Simulation summary

| compound | system | method | remark | He ion energy required to give the threshold recoil in a head-on elastic collision [eV] | Ne ion energy required to give the threshold recoil in a head-on elastic collision [eV] | Ar ion energy required to give the threshold recoil in a head-on elastic collision [eV] | Kr ion energy required to give the threshold recoil in a head-on elastic collision [eV] | Xe ion energy required to give the threshold recoil in a head-on elastic collision [eV] | min. e-beam energy for threshold recoil [keV] |
|---|---|---|---|---|---|---|---|---|---|
| bare p(2×2) buckled-dimer (100) surface of germanium modified by adding 3.1 chlorine atoms per square nanometer | recoil ejection of Cl from the surface, kick along the outward normal to the Cl atom, which has 1 Cl-Ge bond to the surface and is outermost, 1.28 nm² cell at 0 K | r2SCAN molecular dynamics | this method missed its lab check on differences between elements' cohesive energies; from the kinematics of one elastic head-on hit from behind, so not a sputtering threshold | 10.8 | 4.27 | 3.96 | 4.73 | 5.90 | 60.3 |
| initially bare cubic TaN(100), then modified (N replaced by O: 1.3 per nm²) | recoil ejection of O from the surface, kick along the outward normal to the O atom, which has 1 O-Ta bond to the surface and is outermost, 0.77 nm² cell at 0 K | r2SCAN molecular dynamics | not checked against measurements; from the kinematics of one elastic head-on hit from behind, so not a sputtering threshold | 14.0 | 9.09 | 11.0 | 16.7 | 23.2 | 61.7 |
| α-quartz SiO2(0001), initially bare and closed by siloxane bridges, with 3.5 HCl per nm² added | recoil ejection of H from the surface, kick along the outward normal to the H atom, which has 1 H-O bond to the surface and is outermost, 1.44 nm² cell at 0 K | r2SCAN molecular dynamics | not checked against measurements; from the kinematics of one elastic head-on hit from behind, so not a sputtering threshold | 8.95 | 31.7 | 59.9 | 122 | 190 | 2.64 |
| initially bare Al(111), then modified (added Br: 3.6 per nm²) | recoil ejection of Br from the surface, kick along the outward normal to the Br atom, which has 1 Br-Al bond to the surface and is outermost, 0.83 nm² cell at 0 K | r2SCAN molecular dynamics | this method missed its lab check on differences between elements' cohesive energies; from the kinematics of one elastic head-on hit from behind, so not a sputtering threshold | 19.1 | 5.40 | 3.91 | 3.48 | 3.70 | 114 |
| initially bare monoclinic HfO2(-111), then modified (O replaced by 2 F: 3.1 per nm²) | recoil ejection of Hf from the surface, kick along the outward normal to the Hf atom, which has 4 Hf-O and 3 Hf-F bonds to the surface and lies 1.78 Å below the highest atom, 1.31 nm² cell at 0 K | r2SCAN molecular dynamics | not checked against measurements; may be off, as the trajectory didn't conserve energy well; it passes close to another atom; from the kinematics of one elastic head-on hit from behind, so not a sputtering threshold | 269 | 63.2 | 38.6 | 26.5 | 23.6 | 965 |
| Cl/Mo(110) at a coverage of 7.2 atoms/nm² | recoil ejection of Cl from the surface, kick along the outward normal to the Cl atom, which has 3 Cl-Mo bonds to the surface and is outermost, 0.84 nm² cell at 0 K | r2SCAN molecular dynamics | this method missed its lab check on differences between elements' cohesive energies; the fragment may still share charge with the slab where its flight was stopped; from the kinematics of one elastic head-on hit from behind, so not a sputtering threshold | 11.9 | 4.70 | 4.36 | 5.20 | 6.49 | 66.0 |
| initially bare TiN(100), then modified (N replaced by 3 Cl: 2.8 per nm²) | recoil ejection of N from the surface, kick along the outward normal to the N atom, which has 4 N-Ti bonds to the surface and lies 2.65 Å below the highest atom, 0.71 nm² cell at 0 K | r2SCAN molecular dynamics | not checked against measurements; it passes close to another atom; from the kinematics of one elastic head-on hit from behind, so not a sputtering threshold | 16.6 | 11.9 | 14.9 | 23.4 | 33.0 | 68.7 |
| (111)-oriented Si slab with one Si-H bond per top atom, to which 0.9 HCl per nm² is then added | recoil ejection of H from the surface, kick along the outward normal to the H atom, which has 1 H-Si bond to the surface and is outermost, 1.15 nm² cell at 0 K | r2SCAN molecular dynamics | this method missed its lab check on differences between elements' cohesive energies; from the kinematics of one elastic head-on hit from behind, so not a sputtering threshold | 5.44 | 19.3 | 36.4 | 74.5 | 116 | 1.61 |
| Cl/Cu(111) at a coverage of 18.2 atoms/nm² | recoil ejection of Cl from the surface, kick along the outward normal to the Cl atom, which has 2 Cl-Cu bonds to the surface and is outermost, 0.66 nm² cell at 0 K | r2SCAN molecular dynamics | this method missed its lab check on differences between elements' cohesive energies; may be off, as the trajectory didn't conserve energy well; from the kinematics of one elastic head-on hit from behind, so not a sputtering threshold | 11.7 | 4.61 | 4.27 | 5.10 | 6.36 | 64.7 |
| MgO(100) with each replaced O exchanged for 2 F, 5.7 per nm², starting from the bare surface | recoil ejection of F from the surface, kick along the outward normal to the F atom, which has 3 F-Mg bonds to the surface and is outermost, 1.41 nm² cell at 0 K | r2SCAN molecular dynamics | not checked against measurements; the fragment may still share charge with the slab where its flight was stopped; from the kinematics of one elastic head-on hit from behind, so not a sputtering threshold | 17.2 | 9.91 | 11.3 | 16.4 | 22.4 | 79.6 |
| fluorinated anatase TiO2(001), with 4.7 terminal F per nm² | recoil ejection of Ti from the surface, kick along the outward normal to the Ti atom, which has 5 Ti-O bonds to the surface and lies 1.67 Å below the highest atom, 1.28 nm² cell at 0 K | r2SCAN molecular dynamics | not checked against measurements; the free atom's calculated spin isn't the real one's; from the kinematics of one elastic head-on hit from behind, so not a sputtering threshold | 55.2 | 18.9 | 15.9 | 17.0 | 20.1 | 271 |